First-principles data

[r2SCAN meta-GGA] Pt2Pd8Sn in No. 12, (0 0 1) facet, 11.9 Å thick layer: work function = 4.92 eV
[r2SCAN meta-GGA] VMo3 in No. 225, (1 1 0) facet, 6.5 Å thick layer: work function = 4.76 eV
[r2SCAN meta-GGA] TaNbIn in No. 107, (1 0 0) facet, 5.2 Å thick layer: work function = 3.47 eV
[DFT (PBEsol)] BaGaAl in No. 187, (11-20) facet, 17.7 Å thick layer: work function = 3.21 eV
[r2SCAN meta-GGA] MgNi5P2 in No. 71, (0 1 0) facet, 9.6 Å thick layer: work function = 4.07 eV
[DFT-LDA] CoPdP in P4/nmm, (100) surface, 7.1 Å film: work function = 5.12 eV
[DFT (PBEsol)] Sc2RuNi in No. 225, (1 1 0) facet, 4.4 Å thick layer: work function = 3.71 eV
[BEEF-vdW] MgYPt2, (110) surface slab, approx. thickness 7 Å, Al instead of the outermost Mg (remark: doubtful): work function = 3.90 eV
[MS1] Ti2NbIn in No. 123, (1 1 0) facet, 7.1 Å thick layer: work function = 4.35 eV
[r2SCAN meta-GGA] Sr2RhZn in No. 160, (11-20) facet, 6.5 Å thick layer: work function = 2.97 eV
[r2SCAN meta-GGA] RuRh2Pt in I-4m2, (100) surface, 7.6 Å film: work function = 5.23 eV
[r2SCAN meta-GGA] IrAg2Zn8 in No. 71, (0 1 0) facet, 10.1 Å thick layer: work function = 4.44 eV
[HSE06+D3(BJ)] SnAsSe3 in No. 186, two-dimensional (2D) nanosheet, 1-layer slab: work function = 5.19 eV
[HISS] NbAu2 in P6/mmm, (11-20) surface, 6.9 Å film: work function = 5.12 eV
[r2SCAN+rVV10] ordered Hf0.5Ti0.5Ni in No. 166, (11-20) facet, 4.1 Å thick layer: work function = 3.80 eV
[vdW-DF2] ordered Mg0.75Zn0.25Au in No. 123, (1 1 0) facet, 9.2 Å thick layer: work function = 4.50 eV
[rev-vdW-DF2] TiW2 in No. 139, (1 0 0) facet, 11.0 Å thick layer: work function = 4.03 eV
[r2SCAN meta-GGA] CaAu2In in No. 194, (10-10) facet, 8.1 Å thick layer: work function = 3.72 eV
[BEEF-vdW] YPd2Ga, (100) surface slab, film thickness ~7 Å: work function = 4.49 eV
[r2SCAN meta-GGA] TaPtZn2 in No. 99, (1 1 0) facet, 4.0 Å thick layer: work function = 4.42 eV
[mBEEF] La2Pd2Te in No. 127, (1 0 0) facet, 11.7 Å thick layer: work function = 2.60 eV
[DFT (PBEsol)] AsTe2 in No. 164, (10-11) facet, 15.0 Å thick layer: work function = 4.57 eV
[r2SCAN meta-GGA] YNi4Sb2 in No. 136, (1 0 0) facet, 3.7 Å thick layer: work function = 4.45 eV
[v2-sregTM] PdAuAg4 in No. 12, (1 0 0) facet, 17.0 Å thick layer: work function = 4.26 eV
[r2SCAN meta-GGA] Ti3VCo4 in No. 123, (1 1 0) facet, 6.2 Å thick layer (remark: doubtful): work function = 4.25 eV
[r2SCAN+SOC] Ti5RhSb2 in I4/mcm, (101) surface, 11.5 Å film: work function = 3.82 eV
[MS-PBEl] HfGe in No. 63, (1 1 0) facet, 10.4 Å thick layer: work function = 3.05 eV
[r2SCAN meta-GGA] MgCoZn12 in No. 12, (1 1 0) facet, 11.7 Å thick layer: work function = 4.38 eV
[r2SCAN meta-GGA] KZrTe2 in No. 160, (11-20) facet, 4.1 Å thick layer (remark: doubtful: the cell's symmetry or starting geometry may have kept it from a lower structure): work function = 3.23 eV
[GAM] PdNiZnIn in No. 216, (1 1 0) facet, 4.3 Å thick layer: work function = 4.21 eV
[DFT-LDA] TaSn2S4Se2 in No. 12, two-dimensional (2D) nanosheet, 1-layer slab: work function = 5.62 eV
[DFT (PBEsol)] NiFe in No. 141, (1 0 1) facet, 12.5 Å thick layer: work function = 4.59 eV